Within r2SCAN meta-GGA, cleavage along a (100) plane doped with Si at N sites in titanium nitride (TiN) [Fm-3m] (1 Si per 4 primitive 2D cells (2.79 nm⁻²), neutral cell, cleavage plane between layers 2.12 Å apart, both faces expose Ti and N) (remark: not checked against measurements) is found to have a change in the relaxed work of separation per Si atom (its segregation energy from the crystal to the new surface, negative if it embrittles) of -4.35 eV, a relative change in the relaxed work of separation (from the pure crystal's) of -65.7 % and a relaxed work of separation (both faces together) of 1.013 J/m².